First-principles data

RaSr2F6 (100) (I4/mmm), film thickness 4.2 Å by HSE06 → surface energy 0.4 J/m²
UAl3 (Pm-3m), substitutional In impurity at the Al site (InAl), 1/24 substitution by AM05+SOC (remark: not the ground state) → density of states within about 0.4 eV of the Fermi level 1.542 states/eV per atom, net spin moment of the cell 14.53 μB, largest spin moment on one atom 1.532 μB, largest orbital moment on one atom, in size 1.706 μB
Fe2Pt5Ni3 (P4/mmm) by PBEsol+DMFT → largest lasting moment of a d shell in the paramagnet 2.686 μB, largest instantaneous moment of a d shell 2.894 μB
HfNbMn2 (110) (Fm-3m), film thickness 4.3 Å by HSE06 → density of states within about 0.2 eV of the Fermi level 0.555 states/eV per atom, spin polarisation near the Fermi level 2.77 %, largest spin moment on one atom 3.346 μB